Calculated properties

Ag at the (10-12)[1-210] symmetric tilt grain boundary in hcp Ru, substituting on the most compressed Ru site, one solute atom per 0.69 nm²
functional: r²SCAN
remark: this method missed its lab check
dopant or impurity segregation energy, bulk Ru substitutional site as zero (negative if trapped): 0.00 eV